Calculated properties

Task: estimate the r2SCAN+rVV10 result for polar orthorhombic (Pca21) ZrO$_2$ with Gd on 12.5% of the cation sites and compensating vacancies on 3.12% of the O sites ((111) film, +2% biaxial strain, one Zr$_{28}$Gd$_4$O$_{62}$ SQS) (remark: the polar phase is strongly distorted; a more distorted form of the stress-free polar phase is lower).
Answer: average Bader charge of Gd 2.22 e, average Bader charge of Zr 2.68 e and average Bader charge of O -1.35 e

Task: estimate the r2SCAN+rVV10 result for antipolar orthorhombic (Pbca) Hf0.5Zr0.5O2 with Gd on 6.25% of the cation sites, Ce on 3.12% of the cation sites and compensating vacancies on 1.56% of the O sites (stress-free, one quasi-random Zr15Hf14Gd2CeO63 cell).
Answer: average Bader charge of Gd 2.21 e, average Bader charge of Hf 2.73 e, average Bader charge of Zr 2.69 e, average Bader charge of Ce 2.37 e and average Bader charge of O -1.35 e

Q: What does r2SCAN+rVV10 give for P21/c ZrO$_2$ with 6.25% of the cations replaced by Gd, charge-balanced by O vacancies at 1.56% site concentration (in-plane lattice fixed to the polar phase's (001) plane at +3% biaxial strain, most stable orientation of this phase, one Zr$_{30}$Gd$_2$O$_{63}$ special quasirandom structure)?
A: The average Bader charge of Gd is 2.20 e, the average Bader charge of Zr is 2.68 e and the average Bader charge of O is -1.35 e.

Q: What does r2SCAN+rVV10 give for polar orthorhombic (Pca21) Hf$_{0.5}$Zr$_{0.5}$O$_2$ with Gd on 6.25% of the cation sites and compensating vacancies on 1.56% of the O sites ((111) film, -2% biaxial strain, one Hf$_{15}$Zr$_{15}$Gd$_2$O$_{63}$ SQS)?
A: The average Bader charge of Gd is 2.19 e, the average Bader charge of Hf is 2.72 e, the average Bader charge of Zr is 2.68 e and the average Bader charge of O is -1.36 e.

Q: What does r2SCAN+rVV10 give for monoclinic (P21/c) Hf$_{0.5}$Zr$_{0.5}$O$_2$ with Gd on 6.25% and Sc on 6.25% of cation sites and compensating vacancies on 3.12% of O sites (relaxed lattice parameters and positions (zero stress), one Hf$_{14}$Zr$_{14}$Gd$_2$Sc$_2$O$_{62}$ SQS, no configurational averaging)?
A: The average Bader charge of Gd is 2.20 e, the average Bader charge of Hf is 2.71 e, the average Bader charge of Zr is 2.67 e, the average Bader charge of Sc is 2.12 e and the average Bader charge of O is -1.36 e.

Q: What does r2SCAN+rVV10 give for gadolinium and tantalum co-doped tetragonal-phase HfO$_2$ (P42/nmc), at 3.12% and 3.12% of cation sites, respectively (relaxed lattice parameters and positions (zero stress), one Hf$_{30}$GdTaO$_{64}$ SQS, no configurational averaging)?
A: The average Bader charge of Gd is 2.22 e, the average Bader charge of Hf is 2.74 e, the average Bader charge of Ta is 3.01 e and the average Bader charge of O is -1.37 e.

Task: estimate the r2SCAN+rVV10 result for polar orthorhombic (Pca21) HfO$_2$ with Gd on 6.25% of the cation sites and compensating vacancies on 1.56% of the O sites ((111) film, +3% biaxial strain, one Hf$_{30}$Gd$_2$O$_{63}$ SQS).
Answer: average Bader charge of Gd 2.21 e, average Bader charge of Hf 2.73 e and average Bader charge of O -1.37 e

Task: estimate the r2SCAN+rVV10 result for polar orthorhombic ZrO$_2$ (space group Pca2_1) with 6.25% of the cations replaced by Gd and 6.25% by Ta (relaxed lattice parameters and positions (zero stress), one Zr$_{28}$Gd$_2$Ta$_2$O$_{64}$ SQS, no configurational averaging).
Answer: average Bader charge of Gd 2.21 e, average Bader charge of Zr 2.69 e, average Bader charge of Ta 3.03 e and average Bader charge of O -1.34 e